Calculated properties

hydroxylated α-cristobalite SiO2(101) (single silanols, 4.9 OH/nm²), band of the Si-O stretch of OH bonded to Hf and Si (one mode per cell) at the reacting site after the step Hf-O-H* + Ti(OMe)4 → Hf-O-Ti(OMe)3* + MeOH (earlier: HfCl4 binds at O-H and loses Cl as HCl, then H2O replaces the grafted group's Cl with OH, releasing HCl (three times)), 1.6 nm² cell
functional: DFT-PBEsol
remark: such values missed their lab check in r2SCAN+rVV10; the product may have lower forms
harmonic wavenumber: 829 cm-1